Computed values

compound; symmetry; functional; B0 [GPa]
CdGe₂MgO₆; R3; PET-OMAD-S (machine-learned potential); 164